Computed values

Fe4Pd5 (space group I4/mmm, No. 139)
functional: MEAM (force field)
remark: doubtful: the cell is unstable against strain in DFT
bulk modulus: 170 GPa

Sc4Sn2N (space group I4/mmm, No. 139)
functional: DFT (r2SCAN)
density of states within about 0.4 eV of the Fermi level: 0.647 states/eV per atom

CoPt, (10-10) film, thickness ~9 Å, Al replacing the outermost Pt atoms
functional: DFT (PBEsol)
net magnetic moment: 0.93 μB per atom

In3Cu2Co2Sb3 (space group P3m1, No. 156)
functional: hybrid DFT (HSE06)
theoretical band gap: 0.00 eV

ScZrSe, (101) film, roughly 10 angstroms thick, using the ordered phase's crystallographic axes, outermost scandium atoms replaced by germanium
functional: DFT (PBEsol)
work function: 4.50 eV

Ni6InSn (space group P4/mmm, No. 123)
functional: DFT (PBEsol)
lattice constant a: 3.681 Å
lattice constant c: 7.354 Å

ordered Mg0.2Zn0.8Se0.2Te0.8 (space group Cm, No. 8)
functional: PBEsol+D3(BJ)
theoretical band gap: 0.92 eV

ZrV2B2(100) surface (space group I4/mmm, No. 139), film thickness 5.1 Å
functional: DFT (r2SCAN)
net magnetic moment: 0.42 μB per atom

rhombohedral neodymium oxyfluoride(0001) surface, film thickness 19.5 Å
functional: DFT (r2SCAN)
net magnetic moment: 1.00 μB per atom

Sc6GeS5 (space group C2/m, No. 12)
functional: DFT (r2SCAN)
shortest distance between two atoms: 2.625 Å

Rb3K2AgSb2 (space group R-3m, No. 166)
functional: DFT (PBEsol)
elastic constant C33: 40.30 GPa
elastic constant C44: 3.68 GPa
Poisson's ratio (Hill average): 0.301
longitudinal speed of sound in a polycrystal: 2.624 km/s
transverse speed of sound in a polycrystal: 1.400 km/s
elastic Debye temperature: 138.3 K

Ru2FeAl (space group P4/mmm, No. 123), Hg-on-Al substitution (HgAl), 1 of 8 replaced
functional: DFT (PBEsol)
lattice constant a: 4.177 Å
lattice constant c: 2.979 Å
mean distance from the doped site to its 8 nearest neighbours: 2.641 Å
change in volume per atom: 1.902 %

ZrTi2O6 (space group C2, No. 5), neutral Zr vacancy (VZr), 36-atom supercell, referenced to the pure elements
functional: hybrid DFT (HSE06)
remark: doubtful: it includes the strain energy of another functional's geometry
formation energy: 16.42 eV

ordered In0.75Al0.25P0.5Sb0.5 (space group P1, No. 1), Si-on-Al substitution (SiAl) (next to 3 P and 1 Sb), 1 of 4 replaced
functional: DFT (r2SCAN)
lattice constant a: 4.357 Å
lattice constant b: 8.277 Å
lattice constant c: 13.39 Å
mean distance from the doped site to its 4 nearest neighbours: 2.454 Å
change in volume per atom: -0.112 %

YSc3Al4N8 (space group Cm, No. 8), neutral Sc vacancy (VSc) (site 3 of 3), 64-atom supercell, referenced to the pure elements
functional: PET-MAD-S 1.6 (machine-learned potential)
formation energy: 8.65 eV

Ti5Mn4Cu (space group P4/mmm), (110) surface, 8.4 Å film
functional: DFT (r2SCAN)
remark: doubtful
work function: 4.28 eV

ordered YSc0.5In0.5N2 (space group C2/m, No. 12), neutral Y vacancy (VY) (site 1 of 2), 32-atom supercell
functional: DFT (r2SCAN)
net spin moment of the cell: 2.986 μB
largest spin moment on one atom: 0.397 μB

Sr2IrPt3Ge4 (space group C222, No. 21)
functional: DFT (r2SCAN)
lattice constant a: 6.064 Å
lattice constant b: 6.069 Å
lattice constant c: 10.46 Å

MnPtNi2N (space group P4/mmm, No. 123), Cu-on-Mn substitution (CuMn), 1 of 8 replaced
functional: SevenNet-l3i5 (machine-learned potential)
substitution energy: 0.98 eV

Cu3Si2 (space group R-3m), (10-11) surface, 9.3 Å film
functional: DFT (r2SCAN)
density of states within about 0.2 eV of the Fermi level: 0.296 states/eV per atom

MgSnPAs (space group I2_12_12_1, No. 24), In-on-Sn substitution (InSn), 1 of 8 replaced
functional: hybrid DFT (HSE06)
theoretical widest gap near the Fermi level: 1.548 eV
theoretical gap between filled and empty levels: 0.000 eV

BaPbOsO6 (space group P312, No. 149), neutral interstitial Pb (Pb_{i}), 27-atom supercell
functional: hybrid DFT (HSE06)
largest shift of a host atom: 0.775 Å

PtNiCu3 (space group Imm2), (010) surface, 5.3 Å film
functional: hybrid DFT (HSE06)
remark: doubtful
work function: 4.71 eV

Au2ZnGeS4 (space group Pmn2_1, No. 31)
functional: DFT (r2SCAN)
formation energy: -0.32 eV per atom